Computed values

InGa2P2Sb [Imm2], +0.5% (010) biaxial strain by PET-OMAD-S (machine-learned potential) -> cell volume per atom 24.3 Å^3/atom
RbCdBiBr6 [P312] by GGA-PBEsol -> frequency of the lowest Γ-point optical mode (negative values denote imaginary frequencies) 20.97 cm-1, orientationally averaged electronic relative permittivity εr,∞ 3.614, mean long-wavelength refractive index 1.901, Δn (ne − no) -0.213
Cu3In2 [P-3m1] by PET-OMAD-S (machine-learned potential) -> cell volume per atom 16.4 Å^3/atom
CdGa2O4 (cadmium gallate) [P-42m] by WC -> cell volume per atom 14.4 Å^3/atom
stannite-type CuMn2InSe4 [I-42m], -0.5% axial strain in the [110] direction by LC-ωPBE -> computed min. direct gap 6.444 eV, highest spin magnetic moment among all atomic sites 4.532 Bohr magnetons
CuCoVO4 [Cmcm] by r²SCAN -> computed E_CBM − E_VBM over the mesh k-points only (may exceed the true Eg, taken as 0 if below 0.1 eV) 0.87 eV
VFeCoNi [Pmmm] by MACE-MPA-0 (machine-learned potential) -> Hill shear modulus 113.5 GPa, Hill Young's modulus EH 289.2 GPa, Voigt-Reuss-Hill Poisson ratio ν_VRH 0.274, longitudinal sound velocity vl (polycrystalline) 6.637 km s⁻¹, polycrystalline shear wave velocity 3.705 km s⁻¹, elastic Debye temperature θD 547.8 K
Cd2Pb2SSe3 [P3m1] by vdW-DF-C09 -> cell volume per atom 32.1 Å^3/atom
Li5NI2 [Immm] by HSE06 -> density ρ 3.113 g cm⁻³, mean nearest-neighbor separation 2.164 Å, a-axis lattice constant 4.054 Å, lattice constant b 6.441 Å, unit-cell edge length c 12.36 Å, mean distance between the iodine site and the 6 closest atoms 2.915 Å
BaPd2Sb2 [I4/mmm], uniaxial [100] strain of +3.6%, laterally clamped by HSE06 -> computed band-gap energy 0.00 eV
FeCo4Ni8 [C2/m], under 8 GPa by GGA-PBEsol -> a-axis lattice constant 7.707 Å, lattice constant b 3.418 Å, unit-cell edge length c 10.02 Å, density ρ 9.606 g cm⁻³, mean nearest-neighbor separation 2.412 Å
Ga4Al4P5As3 [Pmm2], at 4 GPa by HSE06 -> onset of the high-absorption region (α ≥ 10/μm) 3.512 eV, 589 nm reflectivity 26.72 %, optical constant n at 589 nm 3.140, extinction coefficient k at 589 nm 0.001, optical constant n at 193 nm 2.092, extinction coefficient k at 193 nm 2.988
Ge2SSe3 [Pm] by rev-vdW-DF2 -> computed band-gap energy 0.00 eV
CaCuZn2Se4 [I-42m], -1.2% uniaxial strain along [110] by r²SCAN -> E_strain 0.192 meV per atom, stress along the uniaxial loading direction (positive for tension) -0.252 GPa
MgCd2Te3 [P3m1] by PBEsol+D3 -> hole effective mass mh* harmonically averaged over directions 0.234 m0
BeZnSe2 [Cm], +1.6% axial strain in the [010] direction by HSE06 -> a-axis lattice constant 12.64 Å, lattice constant b 3.876 Å, unit-cell edge length c 6.645 Å, density ρ 4.811 g cm⁻³, mean nearest-neighbor separation 2.292 Å, shortest Be–X distance (X in the first shell) 2.218 Å